{"formula": "low-cristobalite SiO2(101) (single-silanol coverage: 4.9 nm⁻²)", "case": "band of the O-H stretch of OH bonded to Hf (the higher in wavenumber of 2 such; one mode per cell) at the reacting site after the step Hf-O-H* + SiMe3(NMe2) → Hf-O-SiMe3* + HNMe2 (earlier: HfCl4 binds at O-H and loses Cl as HCl, then H2O replaces the grafted group's Cl with OH, releasing HCl (three times)), computational cell 1.6 nm² in area", "xc": "r2SCAN+rVV10", "remark": "such values missed their lab check in r2SCAN+rVV10; the product may have lower forms", "vibrational frequency in the harmonic approximation [1/cm]": 3857, "0→1 transition wavenumber (Morse oscillator estimate) [1/cm]": 3671, "harmonic wavenumber with deuterium substituted for hydrogen [1/cm]": 2809}
{"formula": "β-Si3N4(0001) functionalized with NH2 at 6.0/nm² and NH at 6.0/nm²", "case": "band of the Si-N stretch of NH2 bonded to Si (mixed with the motion of the slab's own bonds; the higher in wavenumber of 2 such; 2 modes per cell) at the reacting site after the step N-HfCl(NH2)2* + NH3 → N-Hf(NH2)3* + HCl (earlier: HfCl4 binds at N-H and loses Cl as HCl, then NH3 replaces the grafted group's Cl with NH2, releasing HCl (twice)), computational cell 1.5 nm² in area", "xc": "r2SCAN+rVV10", "remark": "such values missed their lab check in r2SCAN+rVV10; the product may have lower forms; less sure, as it couples to atoms that were held", "intensity-weighted harmonic frequency ΣI_iω_i/ΣI_i [1/cm]": 858}
{"formula": "bare Mo(110)", "case": "band of the symmetric Mo-C stretch of CH3 bonded to three Mo (one mode per cell) at the reacting site after the step OMe* → O* + CH3* (earlier: OMe is adsorbed alone), 1.1 nm² cell", "xc": "r2SCAN+rVV10", "remark": "such values missed their lab check in r2SCAN+rVV10; the product may have lower forms", "vibrational frequency in the harmonic approximation [1/cm]": 417}
{"formula": "hydroxylated m-HfO2(-111) surface (OH coverage: 2.3 nm⁻² terminal, 2.3 nm⁻² bridging)", "case": "band of the antisymmetric Si-Cl stretch of Cl bonded to Hf and Si (mixed with the antisymmetric Hf-O stretch of O bonded to three Hf and Si; antisymmetric Hf-O stretch of OH bonded to two Hf; one mode per cell) at the reacting site after the step O-H* + SiCl4 → O-SiCl3* + HCl, computational cell 1.3 nm² in area", "xc": "GGA-PBEsol", "remark": "such values missed their lab check in r2SCAN+rVV10; the product may have lower forms; less sure, as it couples to atoms that were held", "vibrational frequency in the harmonic approximation [1/cm]": 427}
{"formula": "otherwise bare Si(001)-2×1", "case": "band of the Si-Cl stretch of Cl bonded to Si (one mode per cell) at the reacting site before the step Cl* + H* → HCl(g) (at the two atoms of one dimer (Si-Cl and Si-H)), computational cell 2.4 nm² in area", "xc": "rev-vdW-DF2", "vibrational frequency in the harmonic approximation [1/cm]": 496}
{"formula": "Ru(0001), with a quarter layer of O in hcp hollows (2×2)", "case": "gain peak (mostly the symmetric C-H stretch of CH3 bonded to In) in the infrared difference spectrum (after less before, reacting groups only, field normal to the surface, 20 cm-1 line width) of the step InMe3 → InMe2* + Me*, 1.0 nm² cell", "xc": "r2SCAN+rVV10", "remark": "such values missed their lab check in r2SCAN+rVV10; the product may have lower forms", "vibrational frequency in the harmonic approximation [1/cm]": 3022}